Simulation summary

compound  symmetry  theory  remark  formation energy referenced to the P-4m2 phases of CuAgCl2 and NaAgCl2 [meV per atom]
NaCu2Ag3Cl6 (sodium copper silver chloride)  C2  hybrid DFT (HSE06)  doubtful: it includes the strain energy of another functional's geometry  -1.642